Simulation summary

* C16H20Fe4MoN4O20 (I-42m): r²SCAN+rVV10 electrons per atom (filled shells, N 2p) 3.7, band centre from the valence band top (filled shells, N 2p) -6.50 eV, electrons per atom (filled shells, H 1s) 0.6, band centre from the valence band top (filled shells, H 1s) -7.11 eV, electrons per atom (filled shells, Fe 3d) 5.9, band centre from the valence band top (filled shells, Fe 3d) -4.44 eV
* YBiO$_{3}$ (No. 12): r2SCAN meta-GGA electrons per atom (filled shells, O 2p) 5.0, band centre from the valence band top (filled shells, O 2p) -2.32 eV
* Mo₃RbTe₃ (No. 176): r²SCAN+rVV10 electrons per atom (filled shells, Rb 4p) 6.0, band centre from the Fermi level (filled shells, Rb 4p) -12.34 eV, electrons per atom (filled shells, Mo 4d) 5.2, band centre from the Fermi level (filled shells, Mo 4d) -3.17 eV, electrons per atom (filled shells, Te 5s) 1.8, band centre from the Fermi level (filled shells, Te 5s) -12.04 eV
* MoOF (No. 12): r²SCAN+U+rVV10 electrons per atom (filled shells, Mo 4d) 4.0, band centre from the valence band top (filled shells, Mo 4d) -3.27 eV, electrons per atom (filled shells, O 2p) 4.9, band centre from the valence band top (filled shells, O 2p) -4.04 eV, electrons per atom (filled shells, F 2p) 5.6, band centre from the valence band top (filled shells, F 2p) -6.69 eV
* Hf$_{2}$CoRu$_{5}$B$_{2}$ (No. 127): r2SCAN meta-GGA electrons per atom (filled shells, B 2p) 2.5, band centre from the Fermi level (filled shells, B 2p) -4.22 eV
* Li2AgRuF8 (Cmmm): r2SCAN meta-GGA electrons per atom (filled shells, Ag 4d) 9.4, band centre from the valence band top (filled shells, Ag 4d) -2.48 eV, electrons per atom (filled shells, Ru 4d) 5.5, band centre from the valence band top (filled shells, Ru 4d) -4.38 eV, electrons per atom (filled shells, F 2p) 5.6, band centre from the valence band top (filled shells, F 2p) -4.43 eV
* Eu$_{2}$BN$_{2}$Br (No. 166): r2SCAN meta-GGA electrons per atom (filled shells, N 2p) 4.1, band centre from the valence band top (filled shells, N 2p) -4.79 eV, electrons per atom (filled shells, Br 4p) 5.3, band centre from the valence band top (filled shells, Br 4p) -5.98 eV
* NaTiF$_{5}$ (No. 15): r2SCAN meta-GGA electrons per atom (filled shells, Ti 3d) 1.7, band centre from the valence band top (filled shells, Ti 3d) -2.80 eV, electrons per atom (filled shells, F 2p) 5.6, band centre from the valence band top (filled shells, F 2p) -1.63 eV
* SrNi2TeO6 (R3): r²SCAN+U electrons per atom (filled shells, Ni 3d) 8.2, band centre from the valence band top (filled shells, Ni 3d) -2.60 eV, electrons per atom (filled shells, Te 5s) 0.7, band centre from the valence band top (filled shells, Te 5s) -9.62 eV, electrons per atom (filled shells, Te 5p) 1.2, band centre from the valence band top (filled shells, Te 5p) -5.53 eV
* Li$_{2}$RhH$_{4}$ (No. 139): r2SCAN meta-GGA electrons per atom (filled shells, Rh 4d) 8.5, band centre from the Fermi level (filled shells, Rh 4d) -3.39 eV, electrons per atom (filled shells, H 1s) 1.3, band centre from the Fermi level (filled shells, H 1s) -5.58 eV
* Zr$_{5}$CSb$_{3}$ (No. 193): r2SCAN meta-GGA electrons per atom (filled shells, Sb 5p) 3.5, band centre from the Fermi level (filled shells, Sb 5p) -4.05 eV
* C7H17CoF3N5O6S (P21): r²SCAN+rVV10 electrons per atom (filled shells, Co 3d) 7.4, band centre from the valence band top (filled shells, Co 3d) -1.03 eV, electrons per atom (filled shells, C 2p) 2.4, band centre from the valence band top (filled shells, C 2p) -5.86 eV, electrons per atom (filled shells, O 2p) 4.8, band centre from the valence band top (filled shells, O 2p) -3.61 eV